A C atom (in CHO2; bonded to H and 2 O) of reacted HCOOH (split into CHO2 (on Hf) and H (on O)) on a-HfO2 (6.7 F/nm²) (coverage 0.84 per nm²) was studied in r²SCAN ΔSCF on r²SCAN+rVV10 geometries (remark: not checked against measurements; one small patch, and a learned potential made the glass; the surface is metastable, as it has a lower form; other products may be lower; less sure, as electrons probably drifted into a level that the hole pulls down), where its core-level C 1s binding-energy shift (relative to C bonded to H and 2 O in gaseous HCOOH) equals -1.59 eV and its final-state (screening) part of the C 1s shift (relative to C bonded to H and 2 O in gaseous HCOOH) equals -2.07 eV. Within r²SCAN ΔSCF on r²SCAN+rVV10 geometries, a C atom (in C5H12CuNO; bonded to 3 H and N; 2.8 Å above the adsorbate-free surface's top heavy atom) of the adsorbed product of the step O-H* + Cu(dmap)2 → O-Cu(dmap)* + Hdmap (dmap = 1-dimethylamino-2-propoxo) on α-cristobalite SiO2(101) slab with single (Q3) silanols at a coverage of 4.9 nm⁻² (coverage 0.61 per nm²) (remark: not checked against measurements; the product may have lower forms) is found to have a core-level C 1s binding-energy shift (relative to C bonded to 4 H in gaseous CH4) of 1.44 eV, an initial-state part of the C 1s shift (relative to C bonded to 4 H in gaseous CH4) of 2.80 eV and a final-state (screening) part of the C 1s shift (relative to C bonded to 4 H in gaseous CH4) of -1.36 eV.